DFT results

The (001) face of Cd2Si2AsP3 (C2) was studied in r²SCAN, where its surface energy σ equals 0.85 J/m².
Within r²SCAN, the (20-1) face of SrAg3Sb2 (C2/m) is found to have a surface energy σ of 0.45 J/m².
The (131) face of PrSn2 (Cmmm) was studied in r2SCAN+rVV10, where its surface energy σ equals 0.93 J/m².
Within r²SCAN, the (102) face of chalcopyrite lithium gallium ditelluride is found to have a surface energy σ of 0.36 J/m².